HSE06 ΔSCF on r2SCAN+rVV10 geometries run on amorphous Si2N2O slab with 1.7 NH2/nm², 3.4 OH/nm² and 3.4 NH/nm² on its surface, Zr atom (bonded to 4 Cl, and to 2 N of the surface) of intact adsorbed ZrCl4, coverage 0.85 per nm² (remark: not checked against measurements; one small patch, and a learned potential made the glass; the surface is metastable, as it has a lower form; less sure for a transition metal in a compound) finished: Zr 3d5/2 binding energy shift relative to Zr bonded to 4 Cl in gas-phase ZrCl4 = -1.92 eV
HISS run on near-interfacial O_i defect in an a-Al2O3/a-In3GaZn2O8 stack, 2.4 Å into the amorphous In3GaZn2O8 from interface 1, bonded to 2 Ga + 1 O at charge +2, bonded to 2 Ga + 1 Zn at charge -2 (remark: one site in one model; the glass itself may hold the carrier; the defect moves or rebonds away from this site; not converged with the cell's size; the same calculation in HSE06 missed its lab check) finished: (+2/+1) charge transition level above the VBM of amorphous In3GaZn2O8 = 0.63 eV
transition-state theory with Eckart tunneling on PW6B95-D3(BJ)//ωB97X-D3(BJ) run on gas-phase oxidative addition Ir(Me-amd)(CO) + H2 → IrH2(Me-amd)(CO), Me-amd: N,N'-dimethylacetamidinate (remark: the same calculation in ωB97M-V missed its lab check on rates; in ωB97M-V at 300 °C it's limited by collisions, so only an upper bound; a lower saddle may exist; overstated, as the saddle lies below the reactants; may be far slower at low pressure) finished: log10 k_HPL at 100 °C (k in cm³/molecule/s) = -8.8, log10 k_HPL at 200 °C (k in cm³/molecule/s) = -8.8, log10 k_HPL at 300 °C (k in cm³/molecule/s) = -8.7, log10 k_HPL at 400 °C (k in cm³/molecule/s) = -8.7
CCSD(T)//ωB97X-D3(BJ) run on gas-phase EI fragmentation HfF4(CO) + e⁻ → [HfF3(CO)]⁺ + F + 2e⁻ (remark: not checked against measurements) finished: thermochemical reaction threshold ΔE(0 K) = 13.82 eV
PBEsol ΔSCF on r2SCAN+rVV10 geometries run on surface-fluorinated bixbyite In2O3(111) (3.4 F_br/nm²), surface O atom (bonded to H and 3 In; 0.7 Å below the adsorbate-free surface's top heavy atom) beside reacted HCl (split into Cl (on In) and H (on O)), coverage 0.56 per nm² (remark: its lab check passed, but had no case like this; other products may be lower) finished: O 1s core ionization energy (relative to the vacuum level of the surface with no adsorbate, calibrated using one experimental peak) = 538.13 eV, binding energy offset of the oxygen 1s photoemission peak from the substrate's own peak = 2.55 eV
r2SCAN+rVV10 run on a-InGaZnO4 surface at a coverage of 6.9 OH/nm², band of the O-H stretch of OH bonded to Ga and In (one mode per cell) at the reacting site before the step O-H* + TiCl4 → O-TiCl3* + HCl, 1.2 nm² cell (remark: such values missed their lab check in r2SCAN+rVV10; one small patch, and a learned potential made the glass) finished: vibrational frequency in the harmonic approximation = 3772 cm-1, fundamental frequency in the Morse oscillator model = 3586 cm-1, harmonic wavenumber ν̃ of the deuterated analogue (D instead of H) = 2746 cm-1
PBEsol on rescaled r2SCAN geometries run on an extra He atom in amorphous Ti35Si22N43, in one cell, at the highest saddle of the easiest endless path, with nearby atoms N 1.99, Ti 1.99, N 2.03, Ti 2.30, Ti 2.43 Å away, without zero-point energy (remark: not checked against measurements; the glass itself settled at a site, which makes this unsure; a most stable site has a host atom moved to another place, and a lower one may have been missed; for H in metallic glasses such barriers are mostly above the measured ones; a learned potential made the glass) finished: activation energy of the diffusion coefficient = 2.01 eV
DLPNO-CCSD(T)/CBS//B3LYP-D4 plus ωB97M-V/SMD solvation run on breaking of the Si-Si bond in SiH2(NH2)-SiH3 by HF2⁻ in water (silicon-rich nitride modelled as a cluster), 3 further explicit waters, etchant at 1 mol/L, associative path (remark: this method missed its lab check) finished: activation free energy at 25 °C (largest rise from the reactants or any earlier minimum) = 46.8 kJ/mol, base-10 logarithm of the per-bond Eyring rate in s⁻¹ at 25 °C and an etchant concentration of 1 mol L⁻¹ = 4.6
rev-vdW-DF2 run on the reaction HCOOH* → COOH* + H* on Mo(110) precovered with 5.3 I per nm², 1.12 nm² cell (remark: the barrier may be too high, as the path starts above the reactants' lowest state; the layer rearranges into a higher form than its reference, and a lower one may exist) finished: dTS(C-H), breaking bond = 1.42 angstrom, ν_imag of the transition state (magnitude, slab frozen) = 435 cm-1, net Bader charge on the adsorbate in the activated complex = -0.92 e, ΔE_ZPE‡ for the forward reaction = -0.13 eV
r2SCAN+rVV10//rev-vdW-DF2 run on solid MgNb2(C2H6O)2(OEt)12 (C2H6O has SMILES CCO), molecular crystal, space group P-1, 1 formula unit per primitive cell, an ordered model of a disordered crystal (remark: the same calculation in rev-vdW-DF2 missed its lab check on differences between like compounds) finished: Δ_subH at 298 K = 182.9 kJ/mol
r2SCAN+rVV10 run on amino-functionalized (001) facet of monoclinic-phase HfO2, carrying 3.8 NH2 bridges and 3.8 OH bridges per nm², C atom (bonded to 2 C and O) of intact adsorbed hexafluoroacetylacetone (enol), coverage 0.95 per nm² (remark: the surface is metastable, as it has a lower form; at best metastable, as a reacted form is lower; a bond of the surface opens) finished: smallest bond length d(C–C) = 1.34 angstrom, largest bond length d(C–C) = 1.50 angstrom, carbon–oxygen bond length = 1.34 angstrom, vertical distance above the highest heavy atom of the adsorbate-free surface = 2.9 angstrom
binary-encounter-Bethe (BEB) theory on G0W0 levels//ωB97X-D3(BJ) run on gaseous CHFCl, name: chlorofluoromethyl radical (remark: this method missed its lab check) finished: peak electron-impact TICS = 6.53 Å²
r2SCAN run on amorphous indium gallium zinc oxide with an atomic ratio of In:Ga:Zn = 4:2:3, O atom (bonded to 3 In and 1 Zn; 3.63 Å from the defect) at an O vacancy with one H 3.4 Å away (charge -1; as H on metal; the missing O was bonded to 1 In, 1 Ga and 2 Zn; the metals nearest to the vacant site are In at 1.4 Å, In at 2.1 Å, In at 2.1 Å, Zn at 3.0 Å and Ga at 3.4 Å) (remark: not checked against measurements; a learned potential made the glass; metals trap two of the electrons, and in HSE06 such forms are almost never as stable as charge +1; without the cell's charged background, about 0.2 eV higher per unit of positive charge; with the core hole its sign may differ) finished: initial-state O 1s core-level binding energy shift relative to the O average in the defect-free film = -0.14 eV, O 1s BE shift (initial state only, same atom, defective minus pristine) = -0.15 eV
RPBE on rescaled r2SCAN geometries run on tantalum nitride (Ta2N) (P-3m1), freestanding 3.92-nm-thick (0001)-oriented thin film, 24 atomic layers, both faces Ta-terminated and cut 1.26 Å above the next N layer (remark: this method missed its lab check on elements' work functions) finished: Φ = 4.74 eV
r2SCAN+rVV10//rev-vdW-DF2 run on the reaction Ir(C2H4)2(acac)* → Ir(C2H4)(acac)* + C2H4* on Ir(211) precovered with 5.5 H per nm², 1.82 nm² cell, acac: acetylacetonate (remark: the same calculation in rev-vdW-DF2 missed its lab check on clean surfaces' barriers; DFT didn't follow the whole path; the clean surface's value is doubtful) finished: TS energy shift, covered minus clean surface, gas-referenced = 1.12 eV
binary-encounter-Bethe (BEB) theory on G0W0 levels//ωB97X-D3(BJ) run on gaseous IrOF3, name: trifluorooxoiridium (remark: not checked against measurements) finished: total ionization cross section at an incident electron energy of 100 eV = 9.83 Å², total ionization cross section at an incident electron energy of 200 eV = 8.89 Å², total ionization cross section at an incident electron energy of 500 eV = 5.82 Å², total ionization cross section at an incident electron energy of 1000 eV = 3.69 Å²
HSE06-D3(BJ) on r2SCAN+rVV10 geometries run on single hydrogen atom on a pristine suspended single-layer 1H-MoS2 membrane, at the transition state for passing through finished: total magnetic moment μ_tot (spin contribution) = 1 μB, computed E_gap(Γ) for a sheet supercell of 81 atoms = 0.66 eV
ωB97M-V//ωB97X-D3(BJ) run on gas-phase ion-pair formation e⁻ + Hf(NMe2)3(NSi2H6) → Hf(NMe2)3⁺ + NSi2H6⁻ + e⁻ (remark: not checked against measurements) finished: thermochemical reaction threshold ΔE(0 K) = 7.46 eV
PBEsol on HSE06 geometries run on diamond-cubic Ge (Fd-3m), N on Ge's site next to a vacancy of Ge, at the measured lattice, charge -2, spin 1/2, about Cs symmetry, nucleus: Ge with 4 Ge at 2.45 to 2.49 Å, 4.33 Å from the atom with the most spin, mean of 2 alike (remark: probably depends on the cell's size; sensitive to the k-mesh) finished: net spin within the atom's Voronoi cell = 0.031 electrons
r2SCAN run on amorphous indium gallium zinc oxide with an atomic ratio of In:Ga:Zn = 10:1:1, In atom (bonded to 5 O; 3.95 Å from the defect) at an O vacancy (charge 0; the missing O was bonded to 2 In and 1 Ga; nearest metals In at 1.7 Å, Ga at 1.8 Å, In at 2.6 Å, Zn at 3.7 Å and Ga at 3.8 Å) (remark: such values missed their lab check, which had only other elements; a learned potential made the glass) finished: nuclear quadrupole interaction constant C_Q(¹¹⁵In) = -187 MHz, electric field gradient asymmetry parameter = 0.84
PBE0-D3(BJ)/SMD//B3LYP-D4 run on SiH2(SiH3)-H + HF + H3O⁺ (aq), Si-H bond cleavage (Si cluster), 3 further explicit waters, etchant at 1 mol/L, its parts already together, direct path with no adduct (remark: this method missed its lab check) finished: Gibbs energy change ΔG for forming the prereaction complex from the separated reactants at 25 °C = 29.1 kJ/mol, Gibbs free energy of activation for Si–F bond formation, Si–H bond cleavage and 3 H transfers at 25 °C relative to the separated reactants = 95.5 kJ/mol, ΔGPC relative to isolated reactants (T = 25 °C) = -27.8 kJ/mol
optB88-vdW//rev-vdW-DF2 run on reaction Cu(P(CH3)3)(acac)* → Cu(CH3C(O)CHC(CH2)O)(P(CH3)3)* + H* on Al-terminated θ-CuAl2(001) precovered with 5.5 CH3 per nm², 1.83 nm² cell, acac: acetylacetonate (remark: the same calculation in rev-vdW-DF2 missed its lab check on clean surfaces' barriers; the surface itself rearranges; the layer rearranges into a higher form than its reference, and a lower one may exist) finished: energy of the activated complex relative to the reactant in the gas phase = -1.63 eV, TS energy shift, covered minus clean surface, gas-referenced = 0.55 eV
RPBE on r2SCAN geometries run on tantalum carbide (TaC) (Fm-3m), Sb on the C site (Sb(C)) (remark: not checked against measurements; may not be converged with the cell's size) finished: solution energy of Sb relative to bulk Sb and diamond = 8.23 eV
r2SCAN on r2SCAN+rVV10 geometries run on (2×2) adatom and rest-atom reconstruction of bare Si(111), reacted SiCl4 (split into Cl3Si (on Si) and Cl (on Si)), coverage 0.65 per nm² (remark: the real surface's full reconstruction is left out; other products may be lower) finished: vacuum-level shift upon adsorption (vs. the adsorbate-free surface) = 0.25 eV